First-principles data

Cu3AsSeS3 (Aem2) by MACE-MPA-0 (machine-learned potential) -> G_VRH 21.49 GPa, E_VRH 57.61 GPa, highest Γ-point phonon frequency of the simulation cell 289.1 cm-1, total energy with respect to the Cm-ordered phase -0.091 meV atom⁻¹, ν_H 0.340, aggregate compressional wave velocity V_P 4.342 km/s